When LiO8 (No. 22) is calculated with vdW-DF-cx, the calculated bandgap energy is 0.00 eV. We ran LDA on Sn2PtS3Se3 (No. 8) (under 1 GPa pressure) and found that its calculated bandgap energy is 0.71 eV. We ran HISS on BaAs2Sb (C2/m) and found that its calculated bandgap energy is 0.91 eV. When CdAsS2Br (C2/m) is calculated with AM05, the calculated bandgap energy is 1.15 eV.